CsRbK2Cl4 (space group P2/m) | HSE | computed energy gap 6.2 eV